First-principles data

At the r2SCANh level, Al1 La4 N1 O8 Si1 (#14) shows a theoretical band gap of 4.88 eV. At the HSE level, As1 B1 Ga3 N3 (#8) (at 9 GPa) shows a theoretical band gap of 0.00 eV. According to mBJ, the lead bismuth niobium oxide Pb<sub>2</sub>BiNbO<sub>6</sub> (#12) has a theoretical band gap of 2.49 eV. At the PBEsol+DMFT level, the tantalum niobium sulfide Ta<sub>2</sub>NbS<sub>6</sub> (#162) (on the lattice of Ta2CrS6) shows a theoretical band gap of 0.00 eV. According to PBEsol+DMFT, the barium scandium rhodium oxide BaScRhO<sub>6</sub> (#163) (-1% biaxial strain in the (0001) plane) has a theoretical band gap of 0.00 eV. According to HSE, Ag2 Mg1 Se2 Sn1 Te2 (#5) has a theoretical band gap of 0.96 eV. According to SCAN0, AgGaS<sub>2</sub> (silver gallium disulfide) (#166) has a theoretical band gap of 2.68 eV. Experimentally, AgGaS2 (phase not stated) has a band gap of 2.7 eV (single crystal, approximate). According to vdW-DF-cx, Hf1 Lu1 N1 O2 (#74) (at 2.5 GPa) has a theoretical band gap of 0.72 eV. At the GW (G0W0 from r2SCAN) level, Hg2ZnSSe2 (Cmc21) shows a theoretical band gap of 0.54 eV. At the GGA-PBEsol level, the strontium chromium oxide Sr<sub>2</sub>Cr<sub>3</sub>O<sub>5</sub> (#65) shows a theoretical band gap of 0.00 eV. At the HSEsol level, F3 I1 Pd1 Rb2 (#38) shows a theoretical band gap of 2.05 eV. According to HSE, P1 Se1 Sn1 (#52) (-3% biaxial strain in the (001) plane) has a theoretical band gap of 2.18 eV. According to evGW0@PBEsol, SrWO4 (I41/amd) has a theoretical band gap of 7.44 eV. According to HSE, Fe<sub>5</sub>CoPd<sub>2</sub>Ni<sub>2</sub> intermetallic (#123) (+1% biaxial strain in the (001) plane) (remark: doubtful: it relaxed to a cell whose proportions differ from the given one's by over 8%) has a theoretical band gap of 0.00 eV. According to TM, the iridium aluminum bismuth oxide IrAl<sub>2</sub>BiO<sub>8</sub> (#65) (on the lattice of IrIn2BiO8) has a theoretical band gap of 0.00 eV. According to DFT-LDA, wurtzite GaAs (P63mc) (+3% biaxial strain in the (11-20) plane, other dimensions held) has a theoretical band gap of 0.00 eV. When unstrained GaAs (F-43m) is measured, the band gap is 1.4 eV (300 K). At the HSE level, ScSiIO6 (P312) shows a theoretical band gap of 2.31 eV. According to DFT-LDA, C4H12I4N2 (P-1) (at 3 GPa) has a theoretical band gap of 1.68 eV. At the r²SCAN level, hcp columbium shows a theoretical band gap of 0.00 eV. Experimentally, Nb (Im-3m) has a band gap of 0 eV (a metal, no gap). According to HSE, CaSeO<sub>3</sub> (calcium selenite) (#14) has a theoretical band gap of 5.80 eV. According to PBEsol+DMFT, S5 Te3 Ti1 V3 (#156) has a theoretical band gap of 0.00 eV. At the GGA-PBEsol level, the lead tin selenide Pb<sub>7</sub>SnSe<sub>8</sub> (#225) shows a theoretical band gap of 0.00 eV. At the HSE06@PBE level, Hf1 O6 Si2 (#21) (at 5 GPa) shows a theoretical band gap of 6.79 eV. According to r2SCANh, Rb<sub>2</sub>MnF<sub>6</sub> (dirubidium hexafluoromanganate) (#186) (spins ferromagnetic) has a theoretical band gap of 4.98 eV.